According to DFT (PBEsol), ZrNi₄Zn (space group F4̄3m, No. 216) (ε_[001] = +1.6%, uniaxial) has a density of 8.675 g/cm³, a mean distance to the nearest neighbour of 2.473 Å, a shortest distance from Zr to its first shell of neighbours of 2.764 Å, a longest distance from Zr to its first shell of neighbours of 2.898 Å and a mean transverse strain of -0.546 %. At the DFT (PBE) level, MgCd₃Zn₂O₆ (space group Cm, No. 8) shows a calculated smallest direct gap of 0.368 eV.